DFT results

| crystal | symmetry | system | theory | remark | result |
|---|---|---|---|---|---|
| KAu2Zn2 | I4/mmm | - | r2SCAN | - | net moment 0.00 μB per atom |
| Rb2HfO3 | Cmc21 | (100) facet | r2SCAN | - | surface energy 0.25 J/m² |
| Na2ZnPbSn4 | P1 | temperature: 300 | r2SCAN | - | lattice thermal conductivity in its best direction at 300 K by the Boltzmann equation in r2SCAN 0.80 W/(m K); mean lattice thermal conductivity with one isotope of each element at 300 K by the Boltzmann equation in r2SCAN 0.75 W/(m K); share of the heat-carrying phonons' scattering that is by four-phonon collisions at 300 K by the Boltzmann equation in r2SCAN 12.0 %; free path beyond which half of the heat is carried at 300 K by the Boltzmann equation in r2SCAN 46.3 nm; lattice thermal conductivity along a at 300 K by the Boltzmann equation in r2SCAN 0.77 W/(m K); lattice thermal conductivity along b at 300 K by the Boltzmann equation in r2SCAN 0.77 W/(m K) |
| AgIn5S8 | F-43m | temperature: 600, bands: hse06, carriers: holes, doping: 19 | phonons at Γ and the response to a field (r²SCAN) | - | static permittivity, as AMSET was given it 13.1; polar phonon's effective energy 36 meV |
| ordered In0.5Ga0.5Te | R3m | - | r2SCAN | - | volume 34.6 Å³ per atom |
| Fe8Sn | R-3 | (01-12) facet | r2SCAN | - | surface energy 2.03 J/m² |
| Na2CrO2 | P-3m1 | - | r2SCAN | - | largest atomic moment 2.44 μB; magnetisation 0.00 T; size of the spin polarisation at Fermi level 0.00 %; lead of parallel spins over the best other order -13 meV per magnetic atom |
| LaZrSbO6 | P312 | - | PBE0 | - | net moment 0.00 μB per atom |
| Te4S | C2 | - | r²SCAN+rVV10 | - | energy of formation 0.01 eV per atom |
| VTc6Ge | P-6m2 | - | r2SCAN | the magnetic order is undecided | net moment 0.05 μB per atom |
| ordered In1.5Al0.5O3 | R-3 | - | HSE06 | - | energy of formation -1.99 eV per atom |
| PbTe | Fm-3m | temperature: 300 | Boltzmann equation in PET-MAD, on a structure that the potential relaxed and DFT didn't | - | mean width of the phonons, as a share of their frequency, at 300 K by the Boltzmann equation in a learned potential 12.64 % |
| NaAuO2 | C2/m | temperature: 300 | Boltzmann equation in PET-MAD, on a structure that the potential relaxed and DFT didn't | - | mean lattice thermal conductivity at 300 K by the Boltzmann equation in a learned potential 16.30 W/(m K); lattice thermal conductivity in its best direction at 300 K by the Boltzmann equation in a learned potential 39.65 W/(m K); lattice thermal conductivity in its worst direction at 300 K by the Boltzmann equation in a learned potential 3.27 W/(m K); ratio of the best direction's lattice thermal conductivity to the worst's at 300 K by the Boltzmann equation in a learned potential 12.13; mean lattice thermal conductivity with one isotope of each element at 300 K by the Boltzmann equation in a learned potential 16.31 W/(m K); mean width of the phonons, as a share of their frequency, at 300 K by the Boltzmann equation in a learned potential 2.77 % |
| KFePtO4 | P21/m | - | r²SCAN+U | - | computed band gap 1.84 eV |
| ordered Rb0.5K0.5Au2 | F-43m | - | r2SCAN | - | net moment 0.00 μB per atom |
| ordered Mg0.75Zn0.25Po | P-43m | - | r²SCAN+rVV10 | - | energy of formation -0.60 eV per atom |